Computed values

r2SCAN+rVV10 run on bare Ru(0001) surface, reaction AlMe3 → AlMe2* + Me* (AlMe3 = trimethylaluminium) at a full inhibitor layer of aniline (bound by aniline → C6H6N* + ½ H2; 1.9 per nm²), less one molecule per cell,, 1.57 nm² periodic slab model (remark: other bonds change too) finished: d_TS(Al–C), reacting atoms = 3.45 Å, d_TS(Al–Ru), reacting atoms = 2.99 Å, d_TS(C–Ru), reacting atoms = 2.17 Å